Simulation summary

| crystal | case | functional | remark | result |
|---|---|---|---|---|
| 5-atom Cu cluster on the clean Si0.5Ge0.5(100) surface with a p(2x2) buckled-dimer reconstruction | lowest total energy among the structures sampled, no cluster-surface reaction | rev-vdW-DF2 | the same calculation in r2SCAN+rVV10 missed its lab check; an atom lies within the surface; includes a change of depth between the clusters; rests on an intact structure that is metastable against reacting with the surface | adatom detachment energy (one atom, final state an isolated adatom) 0.49 eV; energy cost of dividing into two surface-bound clusters with 3 and 2 atoms 0.48 eV |
| In_5 on clean Ge(100)-p(2×2) with buckled dimers | lowest total energy among the structures sampled, no cluster-surface reaction | PBEsol | the same calculation in r2SCAN+rVV10 missed its lab check; may include a change of the surface itself; a cluster changed between flat and heaped in this method; the flat form isn't level | adatom detachment energy (one atom, final state an isolated adatom) 0.34 eV |
| 6-atom Ir cluster on CH3-terminated Si(111), with one CH3 per top-layer Si atom | lowest total energy among the structures sampled, no cluster-surface reaction | rev-vdW-DF2 | the same calculation in r2SCAN+rVV10 missed its lab check; may include a change of the surface itself; an atom lies within the surface; a much lower form counts as reacted only by a slightly stretched bond; includes the cost of raising sunken adatoms to the surface; a larger cell may hold a lower, longer shape; rests on an intact structure that is metastable against reacting with the surface | adatom detachment energy (one atom, final state an isolated adatom) 0.13 eV |
| Ni_4 cluster on the clean RuO2(110) surface | lowest total energy among the structures sampled, no cluster-surface reaction | r²SCAN+rVV10 | this method missed its lab check; rests on an intact structure that is metastable against reacting with the surface; the slab's magnetism may be an artefact | adatom detachment energy (one atom, final state an isolated adatom) 0.73 eV; energy cost of dividing into two surface-bound clusters with 2 and 2 atoms 0.84 eV |
| cluster of 4 Mg atoms on the clean rutile TiO2(110) surface | lowest total energy among the structures sampled, no cluster-surface reaction | PBEsol | the same calculation in r2SCAN+rVV10 missed its lab check; the program warned about an electronic state; depends on the slab's thickness | adatom detachment energy (one atom, final state an isolated adatom) -0.40 eV |
| a 6-atom In cluster on α-cristobalite SiO2(101) with 2.4 OSiMe3 and 2.4 OH per nm² | lowest form found, unreacted with the surface | rev-vdW-DF2 | the same calculation in r2SCAN+rVV10 missed its lab check; an atom lies within the surface; may include a change of the surface itself; includes the cost of raising sunken adatoms to the surface; rests on an intact structure that is metastable against reacting with the surface | adatom detachment energy (one atom, final state an isolated adatom) 1.74 eV |
| a 6-atom In cluster on monolayer MoTe2 | lowest form found, unreacted with the surface | PBEsol | the same calculation in r2SCAN+rVV10 missed its lab check; the program warned about an electronic state | adatom detachment energy (one atom, final state an isolated adatom) 1.07 eV |
| a 3-atom Al cluster on β-Si3N4(10-10) with 4.5 NH2 and 4.5 NH per nm² | lowest form found, unreacted with the surface | rev-vdW-DF2 | the same calculation in r2SCAN+rVV10 missed its lab check; may include a change of the surface itself; an atom lies within the surface; the flat form isn't level | adatom detachment energy (one atom, final state an isolated adatom) 1.69 eV |
| a 6-atom W cluster on bare GaN(10-10) | lowest form found, unreacted with the surface | PBEsol | the same calculation in r2SCAN+rVV10 missed its lab check; the intact adatom is only metastable; a larger cell may hold a lower, longer shape; rests on an intact structure that is metastable against reacting with the surface | adatom detachment energy (one atom, final state an isolated adatom) 2.62 eV |